DFT results

[HSE06 ΔSCF on r2SCAN+rVV10 geometries] amorphous Si3N4 with 4.3 F and 4.3 NH per nm², C atom (in C2H3O2; bonded to 3 H and C) of reacted acetic acid (split into C2H3O2 (on Si) and H (on N)), coverage 0.86 per nm² (remark: not checked against measurements; one small patch, and a learned potential made the glass; the surface is metastable, as it has a lower form; other products may be lower): core-level C 1s binding-energy shift (relative to C bonded to 3 H and C in gaseous AcOH) = -0.89 eV
[PBEsol ΔSCF on r2SCAN+rVV10 geometries] bare Cu(111) surface, C atom (bonded to 2 H, C and S; one of 2 alike) of intact adsorbed Et2S, coverage 1.14 per nm² (remark: not checked against measurements): core-level C 1s binding-energy shift (relative to C bonded to 2 H, C and S in gaseous Et2S, after adding the adsorbate-free surface's work function) = -0.82 eV
[HSE06 ΔSCF on r2SCAN+rVV10 geometries] silicon (100) surface (2×1) whose dimers each carry one hydrogen atom and one OH group, with all the groups on the same side of the row, C atom (in C4H12O4Ti; bonded to 3 H and O; C-O 1.42 Å) of reacted Ti(OMe)4 (turned into C4H13O5Ti (with OH from the slab, on Si)), coverage 0.85 per nm² (remark: not checked against measurements; the surface is metastable, as it has a lower form; other products may be lower): core-level C 1s binding-energy shift (relative to C bonded to 3 H and O in gaseous Ti(OMe)4) = -1.32 eV
[PBEsol ΔSCF on r2SCAN+rVV10 geometries] CoSi2(111) (bare, Si-Co-Si termination), C atom (in CH3In; bonded to 3 H and In) of reacted InMe3 (split into CH3In (on Co and Si), CH3 (on Co and Si) and CH3 (on Si)), coverage 0.91 per nm² (remark: not checked against measurements; other products may be lower): core-level C 1s binding-energy shift (relative to C bonded to 3 H and In in gaseous InMe3, after adding the adsorbate-free surface's work function) = -0.55 eV
[r2SCAN ΔSCF on r2SCAN+rVV10 geometries] α-cristobalite SiO2(101) with 4.9 single silanols per nm², C atom (in a molecule with no bond to the surface; bonded to 2 H, C and S; one of 2 alike) of intact adsorbed Et2S, coverage 0.61 per nm² (remark: not checked against measurements): core-level C 1s binding-energy shift (relative to C bonded to 2 H, C and S in gaseous Et2S) = -0.33 eV, initial-state part of the C 1s shift (relative to C bonded to 2 H, C and S in gaseous Et2S) = 0.40 eV, final-state (screening) part of the C 1s shift (relative to C bonded to 2 H, C and S in gaseous Et2S) = -0.73 eV
[r2SCAN ΔSCF on r2SCAN+rVV10 geometries] monoclinic ZrO2(-111) hydroxylated to 4.5 bridged OH groups/nm², C atom (bonded to 2 H, C and Si) of intact adsorbed (3-aminopropyl)triethoxysilane, coverage 0.75 per nm² (remark: not checked against measurements; a bond of the surface opens): core-level C 1s binding-energy shift (relative to C bonded to 2 H, C and Si in gaseous APTES) = 0.33 eV, initial-state part of the C 1s shift (relative to C bonded to 2 H, C and Si in gaseous APTES) = 1.10 eV, final-state (screening) part of the C 1s shift (relative to C bonded to 2 H, C and Si in gaseous APTES) = -0.77 eV
[PBEsol ΔSCF on r2SCAN+rVV10 geometries] amorphous HfO2 with 6.7 OH per nm², C atom (in C7H12HfNO; bonded to H, 2 C and Hf; one of 5 alike) of the adsorbed product of the step O-Hf(C5H5)(NMe2)2* + H2O → O-Hf(C5H5)(NMe2)(OH)* + HNMe2 (earlier: HfCp(NMe2)3 binds at O-H and loses NMe2 as HNMe2), coverage 0.84 per nm² (remark: not checked against measurements; one small patch, and a learned potential made the glass; the product may have lower forms): core-level C 1s binding-energy shift (relative to C bonded to H, 2 C and Hf in gaseous HfCp(NMe2)3) = -0.68 eV
[all-electron r2SCAN ΔSCF on r2SCAN+rVV10 geometries] gaseous tert-butanol (tBuOH), C atom (bonded to O and 3 C), isolated molecule: core-level C 1s binding-energy shift (relative to C bonded to 4 H in gaseous CH4) = 1.33 eV
[HSE06 ΔSCF on r2SCAN+rVV10 geometries] clean GaAs(110) slab, C atom (bonded to 2 F and C, and to Ga of the surface) of intact adsorbed hexafluorobutadiene, coverage 0.74 per nm² (remark: not checked against measurements): core-level C 1s binding-energy shift (relative to C bonded to 2 F and C in gaseous C4F6) = -3.07 eV
[PBEsol ΔSCF on r2SCAN+rVV10 geometries] bare α-Al2O3(1-102), C atom (in C2H3O2; bonded to 3 H and C) of reacted acetic acid (split into C2H3O2 (on Al) and H (on O)), coverage 0.82 per nm² (remark: not checked against measurements; other products may be lower): core-level C 1s binding-energy shift (relative to C bonded to 3 H and C in gaseous AcOH) = -0.76 eV
[r2SCAN ΔSCF on r2SCAN+rVV10 geometries] bare Ir(111) surface, C atom (in C5H7CuO2; bonded to O and 2 C; one of 2 alike) of the adsorbed product of the step Cu(acac)2 → Cu(acac)* + acac*, coverage 0.98 per nm² (remark: not checked against measurements; the product may have lower forms; a charge-transfer final state, so the main line may lie higher): core-level C 1s binding-energy shift (relative to C bonded to 4 H in gaseous CH4, after adding the adsorbate-free surface's work function) = 0.77 eV, final-state (screening) part of the C 1s shift (relative to C bonded to 4 H in gaseous CH4, after adding the adsorbate-free surface's work function) = -3.44 eV
[r2SCAN ΔSCF on r2SCAN+rVV10 geometries] clean InP(110) slab, C atom (bonded to 3 F and C; one of 2 alike) of intact adsorbed hexafluoroacetylacetone (enol), coverage 0.68 per nm² (remark: not checked against measurements; less sure, as electrons probably drifted into a level that the hole pulls down): core-level C 1s binding-energy shift (relative to C bonded to 3 F and C in gaseous Hhfac, a mean over 2 such atoms) = -2.27 eV, final-state (screening) part of the C 1s shift (relative to C bonded to 3 F and C in gaseous Hhfac, a mean over 2 such atoms) = -1.58 eV
[r2SCAN ΔSCF on r2SCAN+rVV10 geometries] bare θ-TaN(0001), ending in Ta, C atom (in C2H3O; bonded to O and C, and to 3 Ta of the surface) of reacted acetic acid (split into C2H3O (on Ta), O (on Ta) and H (on Ta)), coverage 1.12 per nm² (remark: not checked against measurements; the surface is metastable, as it has a lower form; other products may be lower): core-level C 1s binding-energy shift (relative to C bonded to 2 O and C in gaseous AcOH, after adding the adsorbate-free surface's work function) = -5.25 eV, initial-state part of the C 1s shift (relative to C bonded to 2 O and C in gaseous AcOH, after adding the adsorbate-free surface's work function) = -0.62 eV, final-state (screening) part of the C 1s shift (relative to C bonded to 2 O and C in gaseous AcOH, after adding the adsorbate-free surface's work function) = -4.63 eV
[HSE06 ΔSCF on r2SCAN+rVV10 geometries] fluorinated (101) surface of anatase TiO2 carrying 5.2 terminal (singly bonded) and 5.2 bridging F per nm², C atom (bonded to 3 H and C; one of 2 alike) of intact adsorbed iPrOH, coverage 0.86 per nm² (remark: not checked against measurements): core-level C 1s binding-energy shift (relative to C bonded to 3 H and C in gaseous iPrOH, a mean over 2 such atoms) = 0.47 eV
[RPBE ΔSCF on r2SCAN+rVV10 geometries] pristine NiSi(010) in the Pnma setting with b as the smallest lattice parameter, C atom (bonded to 2 H, N and C; C-N 1.49 Å, C-C 1.52 Å; one of 2 alike) of intact adsorbed SiH2(NEt2)2, coverage 0.44 per nm² (remark: not checked against measurements; the thin slab distorts; the surface is metastable, as it has a lower form): core-level C 1s binding-energy shift (relative to C bonded to 2 H, N and C in gaseous SiH2(NEt2)2, after adding the adsorbate-free surface's work function) = -0.72 eV
[HSE06 ΔSCF on r2SCAN+rVV10 geometries] non-crystalline InGaZnO4 carrying 6.9 OH per nm² of surface, C atom (in C6H16HfN2; bonded to 3 H and N; one of 2 alike) of the adsorbed product of the step O-H* + O-Hf(NEtMe)3* → (O)2Hf(NEtMe)2* + HNEtMe (earlier: Hf(NEtMe)4 binds at O-H and loses NEtMe as HNEtMe), coverage 0.86 per nm² (remark: not checked against measurements; one small patch, and a learned potential made the glass; the surface is metastable, as it has a lower form; the product may have lower forms): core-level C 1s binding-energy shift (relative to C bonded to 3 H and N in gaseous Hf(NEtMe)4, a mean over 4 such atoms) = 0.08 eV
[PBEsol ΔSCF on r2SCAN+rVV10 geometries] adsorbate-free wurtzite-type ZnO(10-10), C atom (in C6H14N; bonded to H, N and 2 C; one of 2 alike) of the adsorbed product of the step SiH3* → SiH2* + H* (earlier: SiH3(NiPr2) dissociates at its bond to NiPr2), coverage 0.75 per nm² (remark: not checked against measurements; the product may have lower forms): core-level C 1s binding-energy shift (relative to C bonded to H, N and 2 C in gaseous SiH3(NiPr2)) = -1.30 eV
[RPBE ΔSCF on r2SCAN+rVV10 geometries] O(2×2)/Ru(0001) surface with hcp-site O at 1/4 ML coverage, C atom (bonded to 2 H and 2 C; one of 2 alike) of intact adsorbed BuNH2, coverage 0.99 per nm² (remark: not checked against measurements; the hole is probably overscreened in this small cell): core-level C 1s binding-energy shift (relative to C bonded to 2 H and 2 C in gaseous BuNH2, a mean over 2 such atoms, after adding the adsorbate-free surface's work function) = -0.45 eV
[r2SCAN ΔSCF] carbon (C) (Fd-3m), Be-S pair (Be_C–S_C), charge 0, atom: C with 3 C at 1.51 to 1.52 Å and 1 Be at 1.61 Å, 1.6 Å from the defect (remark: such values missed their lab check; one k-point can split like atoms by about 0.3 eV): core-level C 1s binding-energy shift (relative to the perfect crystal) = -2.24 eV, initial-state part of the C 1s shift (relative to the perfect crystal) = -2.21 eV, final-state (screening) part of the C 1s shift (relative to the perfect crystal) = -0.03 eV
[PBEsol ΔSCF on r2SCAN+rVV10 geometries] amorphous Ta2O5 with 4.7 OH per nm², C atom (in C4H10Al; bonded to 3 H and C; C-C 1.54 Å) of the adsorbed product of the step O-H* + AlEt3 → O-AlEt2* + C2H6, coverage 0.79 per nm² (remark: not checked against measurements; one small patch, and a learned potential made the glass; the surface is metastable, as it has a lower form; the product may have lower forms): core-level C 1s binding-energy shift (relative to C bonded to 3 H and C in gaseous AlEt3) = -1.66 eV
[HSE06 ΔSCF] SiO2 on 4H-SiC(1-100), C atom (bonded to 4 Si at 1.85 to 2.14 Å; 3.0 Å from the defect's centre; 3.8 Å into the 4H-SiC from the interface) at a C vacancy (charge -2; 5.6 Å into the 4H-SiC from the interface) in a stack (remark: atoms' shifts narrowly missed their lab check; one small model of the interface): core-level C 1s binding-energy shift (relative to the same atom without the defect) = -1.47 eV
[PBEsol ΔSCF on r2SCAN+rVV10 geometries] bare In0.5Ga0.5As(110), C atom (bonded to H and 2 C) of intact adsorbed acetylacetone (enol), coverage 0.69 per nm² (remark: not checked against measurements; the alloy is an ordered stand-in; less sure, as electrons probably drifted into a level that the hole pulls down): core-level C 1s binding-energy shift (relative to C bonded to H and 2 C in gaseous Hacac) = -0.31 eV
[PBEsol ΔSCF on r2SCAN+rVV10 geometries] bare Al(111) surface, C atom (in C5H5; bonded to H and 2 C; one of 4 alike) of the adsorbed product of the step RuCp2 → Ru(C5H5)* + C5H5*, coverage 0.91 per nm² (remark: not checked against measurements; the product may have lower forms): core-level C 1s binding-energy shift (relative to C bonded to H, 2 C and Ru in gaseous RuCp2, after adding the adsorbate-free surface's work function) = -1.87 eV
[PBEsol ΔSCF on r2SCAN+rVV10 geometries] bare W(110) surface, C atom (bonded to H, 2 C and Pt, and to W of the surface) of intact adsorbed Pt(MeCp)Me3, coverage 0.88 per nm² (remark: not checked against measurements; partly dissociated, with a bond stretched by over 18%; at best metastable, as a reacted form is lower): core-level C 1s binding-energy shift (relative to C bonded to H, 2 C and Pt in gaseous Pt(MeCp)Me3, 1.41, 1.43 and 2.33 Å from its heavy neighbours, after adding the adsorbate-free surface's work function) = -1.08 eV